DFT results

1. AlMe2Cl adsorbed on bare Si(111), with adatoms and rest atoms (2×2), coverage 0.65 per nm², intact: ωB97M-V//r2SCAN+rVV10 (remark: the same calculation in r2SCAN+rVV10 missed its lab check; partly dissociated, with a bond stretched by over 18%; at best metastable, as a reacted form is lower in r2SCAN+rVV10) adsorption energy relative to half a free dimethylaluminium chloride molecule, [AlMe2Cl]2 -0.98 eV
2. one CH4 molecule on free-standing pristine graphene: rev-vdW-DF2 on r2SCAN+rVV10 geometries (remark: r2SCAN+rVV10 missed its lab check on the few such cases measured) physisorption energy (negative if bound) -0.136 eV
3. H_ad on RuAl(100) (Al termination), 1.4 H atoms per nm², energetically preferred site: rev-vdW-DF2 (remark: this method missed its lab check on pure metals) ΔE_H = E(H*) − E(*) − ½ E(H2, gas) -0.26 eV
4. AlMe2Cl adsorbed on amorphous Al2O3 with 7.2 OH per nm², non-dissociative adsorption, θ = 0.90 nm⁻²: ωB97M-V//r2SCAN+rVV10 (remark: not checked against measurements; one small patch, and a learned potential made the glass; the surface is metastable, as it has a lower form; a bond of the surface opens) adsorption energy relative to half a free dimethylaluminium chloride molecule, [AlMe2Cl]2 -1.60 eV